Simulation summary

1. amorphous 66Al2O3·34Sc2O3: r2SCAN (remark: a learned potential made the glass) static relative permittivity 12.296
2. amorphous Hf0.54Mg0.31Al0.15O0.893N0.481: r2SCAN (remark: a learned potential made the glass) static relative permittivity 17.785